Calculated properties

Compound; Case; Functional; Remark; ΔE_diss(0 K) [eV]
gas-phase dissociation Ni(CO)(N2)⁻ → Ni(N2)⁻ (as loosely held pieces) + CO; -; ωB97M-V//ωB97X-D3(BJ); "not checked against measurements; unsure, as CCSD(T) disagrees; the double hybrid and the other functionals disagree"; 1.49
gas-phase dissociation APTES⁺ → CH3CH2OSi(CH2CH2CH2)(OCH2CH3)2⁺ (rearranged) + NH2; parent molecule: (3-aminopropyl)triethoxysilane; ωB97M-V//ωB97X-D3(BJ); not checked against measurements; 1.27
VF3 + O⁺ dissociation channel of isolated VOF3⁺; -; ωB97M-V//ωB97X-D3(BJ); "not checked against measurements; unsure, as CCSD(T) disagrees"; 5.96
CH3CFCH3 + F⁺ dissociation channel of isolated CH3CF2CH3⁺; parent molecule: 2,2-difluoropropane; ωB97M-V//ωB97X-D3(BJ); not checked against measurements; 11.59
gas-phase dissociation InCl3(OMe2)⁺ → InCl2(OMe2)⁺ + Cl; -; ωB97M-V//ωB97X-D3(BJ); not checked against measurements; 0.78
gas-phase dissociation SiH(NHMe)⁺ → SiH + NHMe⁺ (rearranged); -; ωB97M-V//ωB97X-D3(BJ); not checked against measurements; 2.02
InF + I⁺ dissociation channel of isolated InFI⁺; -; ωB97M-V//ωB97X-D3(BJ); not checked against measurements; 2.96
gas-phase dissociation SeMe(SiH3)⁺ → SeMe + SiH3⁺; -; ωB97M-V//ωB97X-D3(BJ); not checked against measurements; 2.59
gas-phase dissociation pyrrole⁺ → C4H4N (SMILES C1=C[N]C=C1) + H⁺; -; ωB97M-V//ωB97X-D3(BJ); not checked against measurements; 9.41
the gas-phase dissociation RuO2(OH)2⁺ → RuO2(OH)⁺ + OH; -; ωB97M-V//ωB97X-D3(BJ); not checked against measurements; 2.57
fragmentation of gas-phase FeCl(CO)⁺ to CO⁺ and neutral FeCl; -; ωB97M-V//ωB97X-D3(BJ); "not checked against measurements; a ground state's spin is unsure"; 7.75
gas-phase dissociation InBr3(NCMe)⁻ (in loosely held pieces) → InBr3⁻ + MeCN; NCMe: acetonitrile; ωB97M-V//ωB97X-D3(BJ); not checked against measurements; 0.48